DFT results

Task: estimate the r2SCAN+rVV10 result for the Vac$_\text{Ge}^{×}$ defect in chalcopyrite cadmium germanium diarsenide (μ_Ge at the Ge-rich limit) (remark: ends as As on Ge's site beside a vacancy of As).
Answer: change in total magnetization 0.0 μB

Task: estimate the HSE06 hybrid DFT result for the Li$_\text{Mg}$ defect in orthorhombic Mg$_{2}$InPN$_{4}$ (Pmn2$_{1}$) (remark: further charges may be stable).
Answer: transition level ε(1-/0) measured from the VBM 0.73 eV and transition level ε(1-/0) measured down from the CBM 2.48 eV

Q: What does r2SCAN with HSE06 band edges give for the N$_\text{Si}$ defect in C40 moly disilicide?
A: The transition level ε(3-/1-) measured from the VBM is 0.31 eV and the transition level ε(3-/1-) measured down from the CBM is 0.23 eV.

Task: estimate the r2SCAN meta-GGA result for a Cu3Au-type Mg$_{3}$In(110) slab (terminated by half a layer of Mg, with MgIn beneath).
Answer: isotropic part of the surface stress tensor (positive for tension) 0.7 N/m

Q: What does r2SCAN meta-GGA give for the (100) surface of V2CrGe (P42/mmc) (ending in Cr2Ge over V)?
A: The work function φ is 4.6 eV.

Experiment gives Mo (phase not stated) an activation energy of diffusion of 205.2 kJ/mol (for Ti, 1373 to 1673 K).
Q: What does r2SCAN meta-GGA give for diffusion of molybdenum-site titanium via molybdenum vacancies in bcc molybdenum (Im$\bar{3}$m)?
A: The three-dimensional migration energy is 1.52 eV, the energy at the top of the highest solute-atom jump is 1.25 eV, the activation energy for diffusion (E$_{a}$) is 4.66 eV, the E$_{form}$(vacancy) is 3.07 eV and the binding energy of the solute-vacancy pair (positive when bound) is -0.07 eV.

Q: What does r2SCAN with HSE06 band edges give for the Ta$_\text{i}$ defect in trigonal yttrium oxide fluoride (remark: further charges may be stable)?
A: The transition level ε(3+/5+) measured from the VBM is 2.40 eV, the transition level ε(3+/5+) measured down from the CBM is 4.24 eV, the transition level ε(2+/3+) measured from the VBM is 3.56 eV, the transition level ε(2+/3+) measured down from the CBM is 3.08 eV, the transition level ε(1+/2+) measured from the VBM is 3.90 eV and the transition level ε(1+/2+) measured down from the CBM is 2.74 eV.

Q: What does r2SCAN meta-GGA give for a single gallium impurity atom in C49 zirconium disilicide (remark: it replaces Si)?
A: The solution energy at the solubility limit is -0.12 eV and the volume change ΔV is 1.6 Å³ per solute atom.

Task: estimate the r2SCAN meta-GGA result for a monoclinic Mg$_{17}$GaAl$_{11}$(001) slab (Cm) (terminated by half a layer of Mg, with 2 Al, Mg, 2 Mg, Mg and GaAl$_{2}$ beneath).
Answer: work function φ 3.8 eV

Task: estimate the r2SCAN meta-GGA result for a monoclinic Sr$_{2}$W$_{2}$N$_{5}$(001) slab (C2/m) (N-terminated, with Sr beneath).
Answer: isotropic part of the surface stress tensor (positive for tension) -0.8 N/m

Q: What does r2SCAN+rVV10 give for a monoclinic caesium tetrachloroaurate(001) slab (C2/c) (terminated by half a layer of Cs, with Cl beneath, from the bulk band edges)?
A: The electron affinity is 4.4 eV.

Task: estimate the r2SCAN meta-GGA result for N vacancy in wurtzite GaN (P63mc) (remark: at or just beyond a band edge in HSE06).
Answer: transition level ε(1-/0) measured from the VBM 2.61 eV

Task: estimate the HSE06 hybrid DFT result for the (S$_\text{C}$–Al$_\text{C}$) defect complex in cubic diamond (carbon) (remark: shallow levels aren't counted).
Answer: highest stable charge state 1 e and most negative thermodynamically stable charge state -1 e

Q: What does DD-RSH-CAM give for the Vac$_\text{Sr}$ defect in monoclinic SrAl$_{2}$GeO$_{6}$ (C2/c)?
A: The transition level ε(1-/0) measured from the VBM is 2.27 eV, the transition level ε(1-/0) measured down from the CBM is 5.86 eV, the transition level ε(2-/1-) measured from the VBM is 3.18 eV and the transition level ε(2-/1-) measured down from the CBM is 4.95 eV.

Q: What does DD-RSH-CAM give for the H$_\text{i}$ defect in calcium metagermanate garnet?
A: The transition level ε(1-/1+) measured from the VBM is 5.70 eV and the transition level ε(1-/1+) measured down from the CBM is 0.70 eV.

Q: What does r2SCAN meta-GGA give for a dilute Ge solute in B2 NiAl (Pm-3m) (remark: it replaces Al)?
A: The solution energy at the solubility limit is 0.35 eV and the volume change ΔV is 0.5 Å³ per solute atom.

Task: estimate the r2SCAN meta-GGA result for a Ruddlesden-Popper Sr$_{2}$FeO$_{4}$(101) slab (terminated by half a layer of FeO, with O beneath).
Answer: specific surface energy 1.4 J/m^2

Task: estimate the r2SCAN with HSE06 band edges result for the Vac$_\text{O}$ defect in trigonal InGeO$_{3}$ (P$\bar{3}$1m).
Answer: transition level ε(1+/2+) measured from the VBM 1.08 eV, transition level ε(1+/2+) measured down from the CBM 1.65 eV, transition level ε(0/1+) measured from the VBM 1.24 eV and transition level ε(0/1+) measured down from the CBM 1.50 eV

Q: What does HSE06 hybrid DFT give for an orthorhombic beryllium ammonium phosphate(110) slab (Pna2$_{1}$) (terminated by half a layer of O, with 2 H beneath, from the bulk band edges)?
A: The electron affinity is 0.4 eV.

Task: estimate the r2SCAN meta-GGA result for a fluorite zirconium(IV) oxide(211) slab (terminated by O (out of ZrO$_{2}$), with ZrO (out of ZrO$_{2}$) and ZrO$_{2}$ beneath, from the bulk band edges).
Answer: ionization potential 7.9 eV

Task: estimate the r2SCAN with HSE06 band edges result for the Cl$_\text{O}$ defect in monoclinic Nb$_{2}$P$_{4}$O$_{15}$ (P2$_{1}$) (on the 2a site, fractional coordinates 0.16, 0.21, 0.32) (remark: further charges may be stable).
Answer: luminescence band width at 300 K for capture of a hole by the defect with charge 0 0.74 eV

Q: What does HSE06 on a learned potential's paths give for fluorine vacancy hopping in monoclinic Rb$_{2}$Bi$_{2}$(SeO$_{3}$)$_{3}$F$_{2}$ (Cm) (ion charge: -1, path: the easiest)?
A: The migration barrier E$_{m}$ is 0.48 eV.

Task: estimate the r2SCAN+rVV10 with HSE06 band edges result for the F$_\text{Te}$ defect in tetragonal Ga$_{2}$TeS$_{2}$ (I4$_{1}$md) (defect formation energy minimized over growth conditions).
Answer: formation energy for E$_{F}$ in the middle of the band gap 1.99 eV

Q: What does HSE06 hybrid DFT give for a tetragonal LuCu$_{2}$O$_{4}$(101) slab (I4$_{1}$/a) (O-terminated, with LuO beneath, from the bulk band edges)?
A: The electron affinity is 4.7 eV.

Task: estimate the HSE06 hybrid DFT result for the (Ti$_\text{Mg}$–Sc$_\text{Mg}$) defect complex in periclase (magnesium monoxide).
Answer: transition level ε(2+/3+) measured from the VBM 2.59 eV, transition level ε(2+/3+) measured down from the CBM 3.95 eV, transition level ε(1+/2+) measured from the VBM 4.33 eV, transition level ε(1+/2+) measured down from the CBM 2.21 eV, transition level ε(0/1+) measured from the VBM 5.67 eV and transition level ε(0/1+) measured down from the CBM 0.87 eV

Task: estimate the HSE06 hybrid DFT result for orthorhombic GaGeCl (Cmcm).
Answer: calculated single-layer band gap 1.19 eV

Q: What does r2SCAN+U give for V3O5 (P-1)?
A: The shortest V–O distance is 1.74 angstrom.

Q: What does r2SCAN with HSE06 band edges give for the O$_\text{i}$ defect in hexagonal Bi$_{3}$(TeO$_{6}$)(BO$_{3}$) (P6$_{3}$)?
A: The number of unpaired electrons in the +2 charge state is 0.00, the number of unpaired electrons in the +1 charge state is 1, the number of unpaired electrons in the 0 charge state is 0.00 and the number of unpaired electrons in the -2 charge state is 0.00.

Q: What does r2SCAN meta-GGA give for the Vac$_\text{O}^{×}$ defect in monoclinic GdTa$_{3}$O$_{9}$ (C2/m) (8j site at (0.09, 0.21, 0.57), O-rich conditions)?
A: The unrelaxed E$_{form}$ is 5.76 eV and the change in total magnetization is 0.0 μB.

Task: estimate the r2SCAN meta-GGA result for an orthorhombic IrIn$_{2}$(010) slab (Fddd) (In-terminated, with Ir$_{2}$In$_{2}$ beneath).
Answer: Δz of surface In (positive away from the slab center) 0.07 angstrom

Q: What does r2SCAN meta-GGA give for a monoclinic Ag$_{2}$Ni$_{2}$AsO$_{6}$(001) slab (C2/m) (terminated by half a layer of Ag, with 3 O beneath)?
A: The isotropic part of the surface stress tensor (positive for tension) is 0.1 N/m.

Task: estimate the r2SCAN meta-GGA result for a tetragonal Tm$_{2}$Mn$_{3}$Si$_{5}$(100) slab (P4/mnc) (Mn-terminated, with 3 Si beneath).
Answer: work function φ 4.0 eV